DFT results

With r2SCAN+rVV10, we obtain for an isolated slab with 5 metal-atom layers built from bulk ferroelectric Pca21 Hf0.5Zr0.5O2 in the (111) orientation (polar axis c, Hf and Zr in alternate planes, at +3% biaxial strain, with 1 × (OH⁻ added on the positive face and H⁺ added on the negative face) per 48 Å² cell) (remark: not checked against measurements) a mean bond length of OH bound to 2 cations (at the polarization's negative face) of 2.23 Å and a mean Bader charge of OH bound to 2 cations (at the polarization's negative face) of -0.72 e.
Calculations on a freestanding ZrO2 membrane with (110) faces and 6 cation layers, derived from the tetragonal P42/nmc polymorph (top and bottom surfaces each with 3 H2O added per 26 Å², Miller indices of the 3.6 × 3.6 × 5.2 Å cell) with r2SCAN+rVV10 (remark: not checked against measurements) yield a mean bond length of OH bound to 2 cations (at the surface) of 2.22 Å, a mean Bader charge of OH bound to 2 cations (at the surface) of -0.68 e and a mean Bader charge of H2O bound to no cations (at the surface) of -0.01 e.